## 4H-SiC (P63mc), B migration by the vacancy mechanism, path: the lowest for long-range travel within one plane, on Si's site, paired with a vacancy of Si, charge 0
HSE06 results
remark: a rival form or path lies close; the supercell may bias an open shell's anisotropy; not checked against measurements
rate of change of the diffusion barrier with equibiaxial tensile strain in the (001) plane: -288 meV/%
lower limit over orientations of the slope of hopping barrier versus tensile strain, uniaxial loading along [100]: -249 meV/%
max. dE_m/dε over orientations (uniaxial stress ∥ [100], tensile ε > 0): -45 meV/%

## β-Ga2O3 (C2/m), Cu migration by the interstitial mechanism, path: the lowest for long-range travel along one line, charge +2
PBEsol results
remark: a rival form or path lies close; the supercell may bias an open shell's anisotropy; not checked against measurements
rate of change of the diffusion barrier with equibiaxial tensile strain in the (001) plane: -71 meV/%
strain derivative of the migration barrier for uniaxial stress along [100] (tensile strain positive): -24 meV/%

## alpha-Al2O3, cobalt diffusing interstitially, path: the lowest for long-range travel within one plane, charge +1
PBEsol results
remark: the supercell may bias an open shell's anisotropy; not checked against measurements
rate of change of the diffusion barrier with equibiaxial tensile strain in the (001) plane: -92 meV/%
lower limit over orientations of the slope of hopping barrier versus tensile strain, uniaxial loading along [100]: -87 meV/%
max. dE_m/dε over orientations (uniaxial stress ∥ [100], tensile ε > 0): 4 meV/%

## m-HfO2, cobalt diffusing interstitially, path: the lowest for long-range travel within one plane, charge 0
HSE06 results
remark: a rival form or path lies close; the supercell may bias an open shell's anisotropy; not checked against measurements
rate of change of the diffusion barrier with equibiaxial tensile strain in the (001) plane: -115 meV/%
strain derivative of the migration barrier for uniaxial stress along [100] (tensile strain positive): -39 meV/%

## HfZrO4 (Pc), Mn migration by the interstitial mechanism, an ordered alloy, path: the lowest for long-range travel along one line, charge +3
HSE06 results
remark: a rival form or path lies close; the supercell may bias an open shell's anisotropy; not checked against measurements
rate of change of the diffusion barrier with equibiaxial tensile strain in the (001) plane: -34 meV/%
strain derivative of the migration barrier for uniaxial stress along [100] (tensile strain positive): -43 meV/%

## wurtzite AlN, diffusion of aluminum-site iron via aluminum vacancies, path: the lowest for long-range travel within one plane, charge -3
r2SCAN results
remark: a rival form or path lies close; the supercell may bias an open shell's anisotropy; not checked against measurements
rate of change of the diffusion barrier with equibiaxial tensile strain in the (001) plane: 161 meV/%
lower limit over orientations of the slope of hopping barrier versus tensile strain, uniaxial loading along [100]: 8 meV/%
max. dE_m/dε over orientations (uniaxial stress ∥ [100], tensile ε > 0): 156 meV/%

## monoclinic ZrO2 (P21/c), Ru migration by the interstitial mechanism, path: the lowest for long-range travel within one plane, charge +1
PBEsol results
remark: a rival form or path lies close; the supercell may bias an open shell's anisotropy; not checked against measurements
rate of change of the diffusion barrier with equibiaxial tensile strain in the (001) plane: -62 meV/%
strain derivative of the migration barrier for uniaxial stress along [100] (tensile strain positive): 103 meV/%